Relaxed structures from a DFT study of these cases:
- a 2-atom Co cluster on bare wurtzite ZnO(10-10)
- a single Co adatom on bare wurtzite ZnO(10-10)
- a 3-atom Co cluster on bare wurtzite ZnO(10-10)
- a 4-atom Co cluster on bare wurtzite ZnO(10-10)
- a 5-atom Co cluster on bare wurtzite ZnO(10-10)
- a 6-atom Co cluster on bare wurtzite ZnO(10-10)

They can include metastable forms and reference structures, such as a clean host or a free molecule. Learned potentials proposed many of the starting structures, and made any amorphous part.

A slab (Co3O64Zn64, net moment 6.8 μB), relaxed in r2SCAN+rVV10 with the first 64 atoms held:
131
Lattice="12.9027 0 0 0 10.3924 0 0 0 27.8" pbc="T T F"
O 1.607 1.972 2
O 4.833 1.972 2
O 8.059 1.972 2
O 11.284 1.972 2
O 1.607 7.168 2
O 4.833 7.168 2
O 8.059 7.168 2
O 11.284 7.168 2
Zn 1.607 0.163 2.344
Zn 4.833 0.163 2.344
Zn 8.059 0.163 2.344
Zn 11.284 0.163 2.344
Zn 1.607 5.359 2.344
Zn 4.833 5.359 2.344
Zn 8.059 5.359 2.344
Zn 11.284 5.359 2.344
Zn 3.22 2.578 2.815
Zn 6.446 2.578 2.815
Zn 9.671 2.578 2.815
Zn 12.897 2.578 2.815
Zn 3.22 7.774 2.815
Zn 6.446 7.774 2.815
Zn 9.671 7.774 2.815
Zn 12.897 7.774 2.815
O 3.22 4.541 2.964
O 6.446 4.541 2.964
O 9.671 4.541 2.964
O 12.897 4.541 2.964
O 3.22 9.737 2.964
O 6.446 9.737 2.964
O 9.671 9.737 2.964
O 12.897 9.737 2.964
O 3.22 1.941 4.765
O 6.446 1.941 4.765
O 9.671 1.941 4.765
O 12.897 1.941 4.765
O 3.22 7.137 4.765
O 6.446 7.137 4.765
O 9.671 7.137 4.765
O 12.897 7.137 4.765
Zn 3.22 5.179 4.878
Zn 6.446 5.179 4.878
Zn 9.671 5.179 4.878
Zn 12.897 5.179 4.878
Zn 3.22 10.376 4.878
Zn 6.446 10.376 4.878
Zn 9.671 10.376 4.878
Zn 12.897 10.376 4.878
Zn 1.607 2.556 5.675
Zn 4.833 2.556 5.675
Zn 8.059 2.556 5.675
Zn 11.284 2.556 5.675
Zn 1.607 7.752 5.675
Zn 4.833 7.752 5.675
Zn 8.059 7.752 5.675
Zn 11.284 7.752 5.675
O 1.607 4.53 5.758
O 4.833 4.53 5.758
O 8.059 4.53 5.758
O 11.284 4.53 5.758
O 1.607 9.726 5.758
O 4.833 9.726 5.758
O 8.059 9.726 5.758
O 11.284 9.726 5.758
O 4.817 1.923 7.547
O 11.301 1.923 7.547
O 1.609 1.926 7.57
O 8.059 1.936 7.551
Zn 1.608 5.141 7.648
Zn 4.824 5.158 7.638
Zn 8.058 5.174 7.618
Zn 11.292 5.158 7.639
O 1.607 7.121 7.57
O 4.836 7.132 7.576
O 8.059 7.139 7.567
O 11.281 7.132 7.576
Zn 1.607 10.343 7.646
Zn 4.832 10.343 7.635
Zn 11.285 10.343 7.634
Zn 8.059 10.358 7.62
Zn 6.432 2.627 8.36
Zn 9.687 2.63 8.358
Zn -0.001 7.777 8.448
Zn 3.216 7.776 8.449
Zn 3.22 2.567 8.455
Zn 12.901 2.566 8.453
Zn 9.668 7.749 8.462
Zn 6.449 7.75 8.461
O 3.228 4.531 8.576
O 12.89 4.53 8.575
O 6.461 4.58 8.587
O 9.655 4.582 8.589
O 3.228 9.737 8.579
O 6.464 9.714 8.565
O 9.654 9.713 8.565
O 12.889 9.737 8.579
O 6.385 1.947 10.223
O 9.738 1.95 10.223
Zn 6.367 0.005 10.416
Zn 9.751 0.007 10.414
O 3.232 1.938 10.384
O 12.893 1.936 10.381
O 3.228 7.125 10.371
O 12.89 7.126 10.371
O 6.497 7.161 10.425
O 9.62 7.161 10.427
Zn 3.23 5.159 10.516
Zn 6.465 5.179 10.505
Zn 9.65 5.178 10.51
Zn 12.889 5.16 10.514
Zn 3.224 10.365 10.523
Zn 12.894 10.364 10.523
Zn 8.061 2.509 10.958
Zn 1.611 2.751 10.987
Zn 4.84 2.781 10.984
Zn 11.288 2.783 10.976
Zn 1.608 7.94 10.985
Zn 4.829 7.935 10.998
Zn 11.288 7.935 10.998
Zn 8.059 8.055 11.049
O 1.607 4.564 11.332
O 1.608 9.751 11.338
O 4.867 4.588 11.369
O 11.252 4.587 11.365
O 4.855 9.752 11.361
O 11.261 9.752 11.362
O 8.055 4.479 11.465
O 8.059 9.922 11.459
Co 8.087 0.844 12.847
Co 8.039 3.507 13.099
Co 7.863 2.045 14.664

A slab (Co3O64Zn64, net moment 5 μB), relaxed in r2SCAN+rVV10 with the first 64 atoms held:
131
Lattice="12.9027 0 0 0 10.3924 0 0 0 27.8" pbc="T T F"
O 1.607 1.972 2
O 4.833 1.972 2
O 8.059 1.972 2
O 11.284 1.972 2
O 1.607 7.168 2
O 4.833 7.168 2
O 8.059 7.168 2
O 11.284 7.168 2
Zn 1.607 0.163 2.344
Zn 4.833 0.163 2.344
Zn 8.059 0.163 2.344
Zn 11.284 0.163 2.344
Zn 1.607 5.359 2.344
Zn 4.833 5.359 2.344
Zn 8.059 5.359 2.344
Zn 11.284 5.359 2.344
Zn 3.22 2.578 2.815
Zn 6.446 2.578 2.815
Zn 9.671 2.578 2.815
Zn 12.897 2.578 2.815
Zn 3.22 7.774 2.815
Zn 6.446 7.774 2.815
Zn 9.671 7.774 2.815
Zn 12.897 7.774 2.815
O 3.22 4.541 2.964
O 6.446 4.541 2.964
O 9.671 4.541 2.964
O 12.897 4.541 2.964
O 3.22 9.737 2.964
O 6.446 9.737 2.964
O 9.671 9.737 2.964
O 12.897 9.737 2.964
O 3.22 1.941 4.765
O 6.446 1.941 4.765
O 9.671 1.941 4.765
O 12.897 1.941 4.765
O 3.22 7.137 4.765
O 6.446 7.137 4.765
O 9.671 7.137 4.765
O 12.897 7.137 4.765
Zn 3.22 5.179 4.878
Zn 6.446 5.179 4.878
Zn 9.671 5.179 4.878
Zn 12.897 5.179 4.878
Zn 3.22 10.376 4.878
Zn 6.446 10.376 4.878
Zn 9.671 10.376 4.878
Zn 12.897 10.376 4.878
Zn 1.607 2.556 5.675
Zn 4.833 2.556 5.675
Zn 8.059 2.556 5.675
Zn 11.284 2.556 5.675
Zn 1.607 7.752 5.675
Zn 4.833 7.752 5.675
Zn 8.059 7.752 5.675
Zn 11.284 7.752 5.675
O 1.607 4.53 5.758
O 4.833 4.53 5.758
O 8.059 4.53 5.758
O 11.284 4.53 5.758
O 1.607 9.726 5.758
O 4.833 9.726 5.758
O 8.059 9.726 5.758
O 11.284 9.726 5.758
O 1.612 7.124 7.543
O 4.83 7.125 7.542
O 1.596 1.942 7.561
O 4.844 1.942 7.561
O 8.063 1.931 7.56
O 11.28 1.93 7.56
Zn 1.61 5.166 7.629
Zn 4.828 5.167 7.628
Zn 8.054 5.168 7.64
Zn 11.286 5.167 7.64
O 8.037 7.136 7.576
O 11.307 7.136 7.576
Zn 8.065 10.34 7.643
Zn 11.28 10.338 7.644
Zn 1.587 10.354 7.631
Zn 4.852 10.354 7.631
Zn 3.22 2.52 8.445
Zn 6.457 2.567 8.446
Zn 9.672 2.589 8.438
Zn 12.886 2.565 8.447
Zn 3.221 7.834 8.437
Zn 0.04 7.778 8.495
Zn 6.401 7.779 8.495
Zn 9.672 7.756 8.45
O 6.452 9.741 8.546
O 12.893 9.74 8.549
O 3.22 9.791 8.511
O 0.006 4.529 8.564
O 3.22 4.489 8.557
O 6.431 4.531 8.566
O 9.67 4.548 8.564
O 9.672 9.719 8.551
O 3.232 7.176 10.239
O 9.671 1.929 10.345
O 3.218 1.897 10.378
O 6.45 1.912 10.361
O 12.898 1.907 10.364
Zn 3.224 5.261 10.355
O 9.673 7.132 10.379
O 0.031 7.152 10.386
O 6.411 7.155 10.385
Zn 6.505 5.217 10.451
Zn 9.668 5.17 10.525
Zn 12.826 5.216 10.451
Zn 3.218 10.235 10.483
Zn 0.029 10.293 10.51
Zn 6.419 10.298 10.504
Zn 9.673 10.35 10.493
Zn 1.605 2.663 10.985
Zn 4.835 2.652 10.986
Zn 8.063 2.727 10.978
Zn 11.283 2.721 10.978
Zn 8.039 7.951 10.981
Zn 11.307 7.951 10.982
O 1.576 4.518 11.328
O 4.856 4.508 11.345
O 8.047 4.538 11.337
O 11.286 4.532 11.334
O 1.616 9.671 11.318
O 4.828 9.691 11.312
O 8.061 9.766 11.319
O 11.285 9.766 11.319
Zn 1.675 7.771 11.413
Zn 4.779 7.793 11.424
Co 2.075 5.664 12.732
Co 4.441 5.683 12.752
Co 3.224 7.443 13.469

A slab (Co3O64Zn64, net moment 5 μB), relaxed in r2SCAN+rVV10 with the first 64 atoms held:
131
Lattice="12.9027 0 0 0 10.3924 0 0 0 27.8" pbc="T T F"
O 1.607 1.972 2
O 4.833 1.972 2
O 8.059 1.972 2
O 11.284 1.972 2
O 1.607 7.168 2
O 4.833 7.168 2
O 8.059 7.168 2
O 11.284 7.168 2
Zn 1.607 0.163 2.344
Zn 4.833 0.163 2.344
Zn 8.059 0.163 2.344
Zn 11.284 0.163 2.344
Zn 1.607 5.359 2.344
Zn 4.833 5.359 2.344
Zn 8.059 5.359 2.344
Zn 11.284 5.359 2.344
Zn 3.22 2.578 2.815
Zn 6.446 2.578 2.815
Zn 9.671 2.578 2.815
Zn 12.897 2.578 2.815
Zn 3.22 7.774 2.815
Zn 6.446 7.774 2.815
Zn 9.671 7.774 2.815
Zn 12.897 7.774 2.815
O 3.22 4.541 2.964
O 6.446 4.541 2.964
O 9.671 4.541 2.964
O 12.897 4.541 2.964
O 3.22 9.737 2.964
O 6.446 9.737 2.964
O 9.671 9.737 2.964
O 12.897 9.737 2.964
O 3.22 1.941 4.765
O 6.446 1.941 4.765
O 9.671 1.941 4.765
O 12.897 1.941 4.765
O 3.22 7.137 4.765
O 6.446 7.137 4.765
O 9.671 7.137 4.765
O 12.897 7.137 4.765
Zn 3.22 5.179 4.878
Zn 6.446 5.179 4.878
Zn 9.671 5.179 4.878
Zn 12.897 5.179 4.878
Zn 3.22 10.376 4.878
Zn 6.446 10.376 4.878
Zn 9.671 10.376 4.878
Zn 12.897 10.376 4.878
Zn 1.607 2.556 5.675
Zn 4.833 2.556 5.675
Zn 8.059 2.556 5.675
Zn 11.284 2.556 5.675
Zn 1.607 7.752 5.675
Zn 4.833 7.752 5.675
Zn 8.059 7.752 5.675
Zn 11.284 7.752 5.675
O 1.607 4.53 5.758
O 4.833 4.53 5.758
O 8.059 4.53 5.758
O 11.284 4.53 5.758
O 1.607 9.726 5.758
O 4.833 9.726 5.758
O 8.059 9.726 5.758
O 11.284 9.726 5.758
O 1.609 1.926 7.538
O 11.282 1.928 7.539
O 4.809 1.941 7.579
O 8.084 1.942 7.582
Zn 4.837 5.142 7.645
Zn 8.053 5.142 7.644
Zn 1.633 5.16 7.63
Zn 11.26 5.161 7.63
O 1.621 7.14 7.561
O 4.837 7.126 7.56
O 8.054 7.126 7.56
O 11.271 7.14 7.561
Zn 1.605 10.361 7.629
Zn 4.828 10.364 7.641
Zn 8.06 10.365 7.639
Zn 11.288 10.364 7.626
Zn 12.899 2.646 8.409
Zn 12.898 7.715 8.444
Zn 6.445 7.782 8.439
Zn 9.659 7.764 8.447
Zn 3.172 2.577 8.508
Zn 6.445 2.562 8.452
Zn 9.72 2.58 8.508
O 3.225 4.54 8.549
O 9.666 4.542 8.55
O 12.897 4.602 8.504
Zn 3.233 7.763 8.451
O 6.446 4.524 8.552
O 3.207 9.728 8.571
O 6.446 9.743 8.563
O 9.684 9.729 8.565
O 12.895 9.684 8.553
O 12.892 1.98 10.201
Zn 12.895 0.065 10.345
O 6.446 7.124 10.347
Zn 9.605 0.023 10.446
O 6.449 1.937 10.38
O 3.168 1.958 10.403
O 9.73 1.961 10.409
O 3.226 7.099 10.363
O 9.664 7.107 10.361
O 12.9 7.1 10.377
Zn 3.282 0.021 10.462
Zn 3.19 5.092 10.51
Zn 9.699 5.1 10.508
Zn 12.901 5.051 10.473
Zn 6.445 5.151 10.496
Zn 6.446 10.367 10.522
Zn 4.806 2.745 10.984
Zn 8.087 2.748 10.985
Zn 1.616 7.845 10.998
Zn 11.279 7.84 10.992
Zn 4.835 7.921 10.98
Zn 8.053 7.925 10.979
O 1.595 4.489 11.315
O 11.295 4.505 11.315
O 4.835 4.562 11.32
O 8.057 4.564 11.319
O 1.643 9.697 11.346
O 4.83 9.732 11.335
O 8.067 9.736 11.335
O 11.245 9.697 11.349
Zn 1.507 2.591 11.431
Zn 11.396 2.609 11.409
Co 1.031 0.476 12.678
Co 11.712 0.469 12.733
Co 12.851 2.254 13.517

A slab (Co3O64Zn64, net moment 6.7 μB), relaxed in r2SCAN+rVV10 with the first 64 atoms held:
131
Lattice="12.9027 0 0 0 10.3924 0 0 0 27.8" pbc="T T F"
O 1.607 1.972 2
O 4.833 1.972 2
O 8.059 1.972 2
O 11.284 1.972 2
O 1.607 7.168 2
O 4.833 7.168 2
O 8.059 7.168 2
O 11.284 7.168 2
Zn 1.607 0.163 2.344
Zn 4.833 0.163 2.344
Zn 8.059 0.163 2.344
Zn 11.284 0.163 2.344
Zn 1.607 5.359 2.344
Zn 4.833 5.359 2.344
Zn 8.059 5.359 2.344
Zn 11.284 5.359 2.344
Zn 3.22 2.578 2.815
Zn 6.446 2.578 2.815
Zn 9.671 2.578 2.815
Zn 12.897 2.578 2.815
Zn 3.22 7.774 2.815
Zn 6.446 7.774 2.815
Zn 9.671 7.774 2.815
Zn 12.897 7.774 2.815
O 3.22 4.541 2.964
O 6.446 4.541 2.964
O 9.671 4.541 2.964
O 12.897 4.541 2.964
O 3.22 9.737 2.964
O 6.446 9.737 2.964
O 9.671 9.737 2.964
O 12.897 9.737 2.964
O 3.22 1.941 4.765
O 6.446 1.941 4.765
O 9.671 1.941 4.765
O 12.897 1.941 4.765
O 3.22 7.137 4.765
O 6.446 7.137 4.765
O 9.671 7.137 4.765
O 12.897 7.137 4.765
Zn 3.22 5.179 4.878
Zn 6.446 5.179 4.878
Zn 9.671 5.179 4.878
Zn 12.897 5.179 4.878
Zn 3.22 10.376 4.878
Zn 6.446 10.376 4.878
Zn 9.671 10.376 4.878
Zn 12.897 10.376 4.878
Zn 1.607 2.556 5.675
Zn 4.833 2.556 5.675
Zn 8.059 2.556 5.675
Zn 11.284 2.556 5.675
Zn 1.607 7.752 5.675
Zn 4.833 7.752 5.675
Zn 8.059 7.752 5.675
Zn 11.284 7.752 5.675
O 1.607 4.53 5.758
O 4.833 4.53 5.758
O 8.059 4.53 5.758
O 11.284 4.53 5.758
O 1.607 9.726 5.758
O 4.833 9.726 5.758
O 8.059 9.726 5.758
O 11.284 9.726 5.758
O 8.036 7.127 7.543
O 11.313 7.122 7.527
O 1.609 1.931 7.576
O 4.843 1.924 7.581
O 8.053 1.948 7.572
O 11.298 1.953 7.576
Zn 4.825 5.136 7.64
Zn 1.596 5.156 7.642
Zn 8.049 5.157 7.621
Zn 11.287 5.16 7.618
O 1.571 7.13 7.581
O 4.802 7.111 7.554
Zn 1.624 10.338 7.648
Zn 8.033 10.375 7.614
Zn 11.322 10.374 7.623
Zn 4.851 10.338 7.658
Zn 9.692 7.885 8.269
Zn 3.224 2.583 8.447
Zn 6.412 7.808 8.373
Zn 6.447 2.535 8.488
Zn 9.674 2.523 8.46
Zn 0.007 2.574 8.469
O 9.669 4.49 8.547
Zn 3.194 7.748 8.456
Zn 12.864 7.797 8.49
O 9.667 9.83 8.543
O 3.209 4.545 8.587
O 6.458 4.505 8.578
O 12.871 4.544 8.603
O 3.241 9.713 8.574
O 0 9.759 8.586
O 6.483 9.756 8.64
O 9.719 7.169 10.056
Zn 9.695 5.258 10.32
O 6.33 7.123 10.261
O 3.226 1.931 10.367
O 9.654 2.002 10.45
O 12.866 1.97 10.413
Zn 6.322 5.179 10.439
O 3.181 7.125 10.397
O 12.831 7.181 10.407
O 6.533 1.905 10.454
Zn 0.046 5.235 10.474
Zn 3.207 5.154 10.544
Zn 3.255 10.359 10.507
Zn 9.69 10.377 10.462
Zn 12.872 10.36 10.538
Zn 6.586 10.302 10.618
Zn 8.028 7.723 10.823
Zn 1.622 2.737 11.002
Zn 4.856 2.673 11.013
Zn 1.563 7.98 10.99
Zn 4.775 7.993 10.98
Zn 11.289 2.783 11.055
Zn 8.06 2.857 11.056
Zn 11.183 7.884 11.257
O 1.622 9.794 11.327
O 4.82 4.495 11.364
O 1.575 4.552 11.37
O 8.033 4.719 11.416
O 4.898 9.794 11.356
O 11.252 9.773 11.368
O 11.263 4.653 11.472
O 8.229 9.54 11.515
Co 8.596 6.059 12.678
Co 10.741 5.957 12.758
Co 9.201 8.27 12.839

A slab (Co3O64Zn64, net moment 7 μB), relaxed in r2SCAN+rVV10 with the first 64 atoms held:
131
Lattice="12.9027 0 0 0 10.3924 0 0 0 27.8" pbc="T T F"
O 1.607 1.972 2
O 4.833 1.972 2
O 8.059 1.972 2
O 11.284 1.972 2
O 1.607 7.168 2
O 4.833 7.168 2
O 8.059 7.168 2
O 11.284 7.168 2
Zn 1.607 0.163 2.344
Zn 4.833 0.163 2.344
Zn 8.059 0.163 2.344
Zn 11.284 0.163 2.344
Zn 1.607 5.359 2.344
Zn 4.833 5.359 2.344
Zn 8.059 5.359 2.344
Zn 11.284 5.359 2.344
Zn 3.22 2.578 2.815
Zn 6.446 2.578 2.815
Zn 9.671 2.578 2.815
Zn 12.897 2.578 2.815
Zn 3.22 7.774 2.815
Zn 6.446 7.774 2.815
Zn 9.671 7.774 2.815
Zn 12.897 7.774 2.815
O 3.22 4.541 2.964
O 6.446 4.541 2.964
O 9.671 4.541 2.964
O 12.897 4.541 2.964
O 3.22 9.737 2.964
O 6.446 9.737 2.964
O 9.671 9.737 2.964
O 12.897 9.737 2.964
O 3.22 1.941 4.765
O 6.446 1.941 4.765
O 9.671 1.941 4.765
O 12.897 1.941 4.765
O 3.22 7.137 4.765
O 6.446 7.137 4.765
O 9.671 7.137 4.765
O 12.897 7.137 4.765
Zn 3.22 5.179 4.878
Zn 6.446 5.179 4.878
Zn 9.671 5.179 4.878
Zn 12.897 5.179 4.878
Zn 3.22 10.376 4.878
Zn 6.446 10.376 4.878
Zn 9.671 10.376 4.878
Zn 12.897 10.376 4.878
Zn 1.607 2.556 5.675
Zn 4.833 2.556 5.675
Zn 8.059 2.556 5.675
Zn 11.284 2.556 5.675
Zn 1.607 7.752 5.675
Zn 4.833 7.752 5.675
Zn 8.059 7.752 5.675
Zn 11.284 7.752 5.675
O 1.607 4.53 5.758
O 4.833 4.53 5.758
O 8.059 4.53 5.758
O 11.284 4.53 5.758
O 1.607 9.726 5.758
O 4.833 9.726 5.758
O 8.059 9.726 5.758
O 11.284 9.726 5.758
O 1.626 7.121 7.548
O 8.041 7.121 7.546
O 1.603 1.937 7.576
O 4.832 1.926 7.569
O 8.06 1.938 7.575
O 11.285 1.946 7.568
Zn 1.61 5.147 7.635
Zn 4.832 5.147 7.647
Zn 8.052 5.148 7.633
Zn 11.286 5.165 7.62
O 4.839 7.123 7.569
O 11.288 7.137 7.551
Zn 4.833 10.338 7.648
Zn 1.616 10.355 7.64
Zn 8.044 10.357 7.636
Zn 11.287 10.373 7.619
Zn 3.223 2.58 8.45
Zn 0.013 7.828 8.362
Zn 9.656 7.83 8.354
Zn 6.44 2.58 8.452
Zn 9.674 2.557 8.46
Zn 12.894 2.557 8.466
Zn 3.228 7.764 8.452
Zn 6.447 7.765 8.461
O 3.213 4.54 8.581
O 6.451 4.54 8.582
O 9.686 4.521 8.557
O 12.881 4.522 8.568
O 3.214 9.727 8.576
O 6.452 9.729 8.58
O 9.683 9.783 8.58
O 12.882 9.78 8.592
O 0.072 7.152 10.229
O 9.61 7.15 10.212
O 3.214 1.939 10.372
O 6.452 1.935 10.374
O 9.719 1.981 10.422
O 12.843 1.974 10.428
Zn 0.077 5.208 10.423
Zn 9.582 5.209 10.406
O 3.225 7.135 10.379
O 6.464 7.142 10.389
Zn 3.215 5.17 10.53
Zn 6.446 5.176 10.529
Zn 3.216 10.366 10.519
Zn 6.457 10.361 10.525
Zn 9.682 10.391 10.494
Zn 12.875 10.384 10.517
Zn 11.294 7.717 10.934
Zn 1.611 2.74 11.009
Zn 8.051 2.747 11.007
Zn 4.834 2.752 10.987
Zn 1.625 7.991 10.974
Zn 4.841 7.952 10.994
Zn 8.075 7.979 11.003
Zn 11.283 2.869 11.055
O 4.832 4.561 11.348
O 4.834 9.765 11.341
O 1.587 4.557 11.369
O 8.075 4.563 11.363
O 11.271 9.686 11.448
O 1.578 9.794 11.363
O 8.094 9.79 11.37
O 11.277 4.733 11.451
Co 11.2 6.057 12.824
Co 11.082 8.707 13.071
Co 10.385 7.238 14.487

A slab (Co3O64Zn64, net moment 5 μB), relaxed in r2SCAN+rVV10 with the first 64 atoms held:
131
Lattice="12.9027 0 0 0 10.3924 0 0 0 27.8" pbc="T T F"
O 1.607 1.972 2
O 4.833 1.972 2
O 8.059 1.972 2
O 11.284 1.972 2
O 1.607 7.168 2
O 4.833 7.168 2
O 8.059 7.168 2
O 11.284 7.168 2
Zn 1.607 0.163 2.344
Zn 4.833 0.163 2.344
Zn 8.059 0.163 2.344
Zn 11.284 0.163 2.344
Zn 1.607 5.359 2.344
Zn 4.833 5.359 2.344
Zn 8.059 5.359 2.344
Zn 11.284 5.359 2.344
Zn 3.22 2.578 2.815
Zn 6.446 2.578 2.815
Zn 9.671 2.578 2.815
Zn 12.897 2.578 2.815
Zn 3.22 7.774 2.815
Zn 6.446 7.774 2.815
Zn 9.671 7.774 2.815
Zn 12.897 7.774 2.815
O 3.22 4.541 2.964
O 6.446 4.541 2.964
O 9.671 4.541 2.964
O 12.897 4.541 2.964
O 3.22 9.737 2.964
O 6.446 9.737 2.964
O 9.671 9.737 2.964
O 12.897 9.737 2.964
O 3.22 1.941 4.765
O 6.446 1.941 4.765
O 9.671 1.941 4.765
O 12.897 1.941 4.765
O 3.22 7.137 4.765
O 6.446 7.137 4.765
O 9.671 7.137 4.765
O 12.897 7.137 4.765
Zn 3.22 5.179 4.878
Zn 6.446 5.179 4.878
Zn 9.671 5.179 4.878
Zn 12.897 5.179 4.878
Zn 3.22 10.376 4.878
Zn 6.446 10.376 4.878
Zn 9.671 10.376 4.878
Zn 12.897 10.376 4.878
Zn 1.607 2.556 5.675
Zn 4.833 2.556 5.675
Zn 8.059 2.556 5.675
Zn 11.284 2.556 5.675
Zn 1.607 7.752 5.675
Zn 4.833 7.752 5.675
Zn 8.059 7.752 5.675
Zn 11.284 7.752 5.675
O 1.607 4.53 5.758
O 4.833 4.53 5.758
O 8.059 4.53 5.758
O 11.284 4.53 5.758
O 1.607 9.726 5.758
O 4.833 9.726 5.758
O 8.059 9.726 5.758
O 11.284 9.726 5.758
O 11.287 1.933 7.536
O 1.605 7.13 7.546
O 11.284 7.116 7.536
O 1.59 1.947 7.574
O 4.816 1.945 7.572
O 8.057 1.938 7.562
Zn 1.613 5.167 7.636
Zn 4.831 5.154 7.647
Zn 8.066 5.171 7.632
Zn 11.295 5.16 7.607
O 4.828 7.126 7.574
O 8.084 7.134 7.572
Zn 8.062 10.346 7.645
Zn 1.612 10.361 7.637
Zn 4.829 10.352 7.64
Zn 11.265 10.353 7.632
Zn 9.695 2.546 8.449
Zn 6.442 2.588 8.43
Zn 6.459 7.759 8.449
Zn 12.881 7.859 8.409
Zn 12.864 2.473 8.527
Zn 3.196 2.567 8.47
O 0.002 4.46 8.52
Zn 3.197 7.78 8.466
Zn 9.718 7.772 8.504
O 3.219 9.74 8.546
O 6.441 9.72 8.535
O 9.668 9.724 8.535
O 12.89 9.809 8.546
O 3.212 4.535 8.585
O 9.683 4.528 8.556
O 6.463 4.551 8.575
O 12.878 7.094 10.175
O 6.427 1.939 10.337
O 9.775 1.877 10.299
Zn 12.646 5.147 10.293
O 3.149 1.944 10.396
Zn 9.826 5.176 10.401
O 3.217 7.131 10.371
O 6.473 7.128 10.389
O 9.691 7.122 10.383
O 12.785 1.961 10.471
Zn 3.301 5.187 10.49
Zn 6.46 5.169 10.504
Zn 3.162 10.333 10.505
Zn 9.767 10.294 10.503
Zn 12.834 10.321 10.547
Zn 6.434 10.35 10.469
Zn 8.121 2.526 10.946
Zn 4.799 2.711 10.985
Zn 4.834 7.96 10.966
Zn 8.11 7.985 10.974
Zn 1.515 2.708 11.058
Zn 1.515 7.81 11.096
Zn 11.205 2.866 11.325
O 4.879 4.524 11.336
O 11.29 9.561 11.326
O 1.571 9.665 11.277
O 4.816 9.776 11.289
O 8.069 9.806 11.278
O 8.065 4.433 11.358
Zn 11.391 7.687 11.449
O 1.773 4.517 11.517
Co 11.344 5.067 12.319
Co 0.729 5.621 12.514
Co 9.394 4.117 12.613
O 12.143 6.56 12.964

A slab (Co3O64Zn64, net moment 5 μB), relaxed in PBEsol with the first 64 atoms held:
131
Lattice="12.9027 0 0 0 10.3924 0 0 0 27.8" pbc="T T F"
O 1.607 1.972 2
O 4.833 1.972 2
O 8.059 1.972 2
O 11.284 1.972 2
O 1.607 7.168 2
O 4.833 7.168 2
O 8.059 7.168 2
O 11.284 7.168 2
Zn 1.607 0.163 2.344
Zn 4.833 0.163 2.344
Zn 8.059 0.163 2.344
Zn 11.284 0.163 2.344
Zn 1.607 5.359 2.344
Zn 4.833 5.359 2.344
Zn 8.059 5.359 2.344
Zn 11.284 5.359 2.344
Zn 3.22 2.578 2.815
Zn 6.446 2.578 2.815
Zn 9.671 2.578 2.815
Zn 12.897 2.578 2.815
Zn 3.22 7.774 2.815
Zn 6.446 7.774 2.815
Zn 9.671 7.774 2.815
Zn 12.897 7.774 2.815
O 3.22 4.541 2.964
O 6.446 4.541 2.964
O 9.671 4.541 2.964
O 12.897 4.541 2.964
O 3.22 9.737 2.964
O 6.446 9.737 2.964
O 9.671 9.737 2.964
O 12.897 9.737 2.964
O 3.22 1.941 4.765
O 6.446 1.941 4.765
O 9.671 1.941 4.765
O 12.897 1.941 4.765
O 3.22 7.137 4.765
O 6.446 7.137 4.765
O 9.671 7.137 4.765
O 12.897 7.137 4.765
Zn 3.22 5.179 4.878
Zn 6.446 5.179 4.878
Zn 9.671 5.179 4.878
Zn 12.897 5.179 4.878
Zn 3.22 10.376 4.878
Zn 6.446 10.376 4.878
Zn 9.671 10.376 4.878
Zn 12.897 10.376 4.878
Zn 1.607 2.556 5.675
Zn 4.833 2.556 5.675
Zn 8.059 2.556 5.675
Zn 11.284 2.556 5.675
Zn 1.607 7.752 5.675
Zn 4.833 7.752 5.675
Zn 8.059 7.752 5.675
Zn 11.284 7.752 5.675
O 1.607 4.53 5.758
O 4.833 4.53 5.758
O 8.059 4.53 5.758
O 11.284 4.53 5.758
O 1.607 9.726 5.758
O 4.833 9.726 5.758
O 8.059 9.726 5.758
O 11.284 9.726 5.758
O 1.602 7.122 7.541
O 4.837 7.122 7.541
O 1.595 1.946 7.567
O 4.844 1.946 7.567
O 8.061 1.928 7.564
O 11.281 1.928 7.564
Zn 1.61 5.164 7.634
Zn 4.83 5.164 7.634
Zn 8.056 5.165 7.645
Zn 11.287 5.165 7.645
O 8.034 7.136 7.584
O 11.309 7.136 7.584
Zn 8.062 10.335 7.649
Zn 11.28 10.335 7.649
Zn 1.582 10.357 7.634
Zn 4.857 10.357 7.634
Zn 9.671 2.581 8.448
Zn 3.22 7.846 8.403
Zn 3.22 2.521 8.46
Zn 6.458 2.566 8.461
Zn 12.884 2.566 8.46
Zn 0.04 7.772 8.518
Zn 6.399 7.772 8.517
Zn 9.671 7.757 8.459
O 3.22 9.802 8.517
O 0.007 4.533 8.583
O 3.22 4.492 8.575
O 6.433 4.533 8.582
O 9.671 4.543 8.573
O 6.449 9.736 8.562
O 9.671 9.721 8.564
O 12.893 9.736 8.562
O 3.22 7.188 10.197
O 3.22 1.895 10.398
O 6.454 1.896 10.377
O 9.671 1.919 10.361
O 12.888 1.896 10.377
Zn 3.22 5.273 10.365
O 9.671 7.125 10.39
O 0.051 7.154 10.422
O 6.389 7.154 10.421
Zn 6.517 5.217 10.471
Zn 9.671 5.164 10.537
Zn 12.826 5.217 10.472
Zn 3.22 10.237 10.492
Zn 0.022 10.282 10.528
Zn 6.417 10.282 10.528
Zn 9.671 10.34 10.516
Zn 1.597 2.641 11.006
Zn 4.842 2.641 11.006
Zn 8.063 2.736 10.976
Zn 11.279 2.736 10.975
Zn 11.309 7.95 10.979
Zn 8.033 7.95 10.979
O 1.618 9.693 11.345
O 4.822 9.693 11.345
O 8.06 9.76 11.349
O 11.282 9.759 11.349
O 1.559 4.49 11.383
O 4.882 4.49 11.382
O 8.056 4.539 11.364
O 11.287 4.54 11.363
Zn 1.722 7.798 11.425
Zn 4.718 7.798 11.424
Co 2.113 5.689 12.672
Co 4.329 5.688 12.672
Co 3.22 7.358 13.485
